Simulation summary

Task: estimate the r2SCAN shifted to the HSE06 gap result for AlFeH6Li [P63, no. 173].
Answer: refractive index at 589 nm (across c) 2.09 and refractive index at 589 nm (along c) 1.88